Simulation summary

| crystal | symmetry | method | result |
|---|---|---|---|
| CaCu2Au10 | Fmmm | r²SCAN | CIELAB lightness L* 82; redness (a*) 4; b* coordinate in CIELAB colour space 10; C* value in CIELAB color space 11 |
| LaIr2Ga5 | Immm | r²SCAN | CIELAB lightness L* 77; redness (a*) 1; b* coordinate in CIELAB colour space 4; C* value in CIELAB color space 4 |
| BaSbF7 | P-1 | r²SCAN | B/G 1.86; longitudinal wave velocity 3.29 km/s; shear wave velocity 1.84 km/s; Debye velocity 2.05 km/s; Θ_D 248 K; minimum lattice thermal conductivity κ_min 0.64 W/mK |
| SbBO3 | P-1 | r2SCAN+rVV10 | B quadrupolar coupling constant C_Q (absolute value) 2.63 MHz; frequency of the uppermost B NQR line 1.33 MHz |
| Ba2In3Sn2 | C2/m | r²SCAN | stiffness matrix element C44 23.6 GPa; stiffness matrix element C55 16.7 GPa; stiffness matrix element C66 34.4 GPa; stiffness matrix element C15 -5.3 GPa; stiffness matrix element C25 -4.8 GPa; stiffness matrix element C35 0.2 GPa |
| Sr3Mg2Ag4 | C2/m | r²SCAN | resistivity–mean free path product along the worst axis 22.7 ×10⁻¹⁶ Ω m² |
| Sc2I3Br | C2/m | r2SCAN+rVV10 | Sc-site μ_spin magnitude (incl. SOC) 0.59 μ_B |
| Fe3Pt4Ga | Pmmm | r²SCAN | bulk modulus B 209 GPa |
| LaAgAl6 | P4/mmm | r²SCAN | mean atomic volume 20.4 Å³/atom |
| Ca3Ga5Al6 | Pmmn | r²SCAN | minimum Ga–Al interatomic distance 2.53 Å; Al–Al nearest-neighbor distance 2.66 Å; minimum Ca–Ga interatomic distance 3.10 Å |
| ScHf2Zr8 | P-1 | r²SCAN | resistivity–mean free path product along the worst axis 22.6 ×10⁻¹⁶ Ω m² |
| CoV2F9 | C2 | r2SCAN+U | Co 3d partial density of states at the Fermi level per eV per Co atom 0.002; V 3d partial density of states at the Fermi level per eV per V atom 0.75; F 2p partial density of states at the Fermi level per eV per F atom 0.045 |